formula  symmetry  case  method  remark  surface energy σ [J m-2]
CaCuAl  Pnma  (100) surface, 10.5 Å film  r2SCAN  -  1.13
powellite (CaMoO4)  -  (001) surface plane, 8.5 Å thin film  r2SCAN+rVV10  doubtful: it includes the strain energy of another functional's geometry  0.72
TaIr2Ga  I4/mmm, tetragonal  (100) surface plane, 8.0 Å thin film  r2SCAN  -  2.71
Pb7S2Se2Te3  P-1  (100) surface, 8.9 Å film  HSE06  -  0.32
Ir2RhCo3  P3m1  (11-20) surface, 3.9 Å film  r2SCAN  doubtful  2.59
NaCdAs  Pnma, orthorhombic  (010) surface plane, 8.9 Å thin film  HISS  doubtful: it includes the strain energy of another functional's geometry  0.53
RuP3  P-1  (001) surface, 3.6 Å film  r2SCAN  -  1.47
Nb2Fe  I4/mcm, tetragonal  (100) surface plane, 12.0 Å thin film  PET-OMat-S (machine-learned potential)  -  2.32
Cs2PoI6  Fm-3m, cubic  (111) surface plane, 6.8 Å thin film  HSE06  -  0.04
Rb2PdH4  I4/mmm, tetragonal  (100) surface plane, 15.0 Å thin film  SOGGA  doubtful: it includes the strain energy of another functional's geometry  0.22
MgMnP  P4/nmm, tetragonal  (100) surface plane, 9.3 Å thin film  LDA  doubtful: it includes the strain energy of another functional's geometry  1.77
ZrTiN2  P-3m1  (10-10) surface, 9.0 Å film  r2SCAN  -  2.57